{"compound": "regular Ge–Ge bond with 2 extra H near the interface of Ge(001) capped by GeO2 (model 2)", "system": "distance from interface 1 into the Ge: 0.0 Å", "method": "HSE06", "remark": "one site in one model; shallow levels aren't counted; the defect moves or rebonds away from this site", "stable charge state throughout the Ge band gap [e]": 0.00}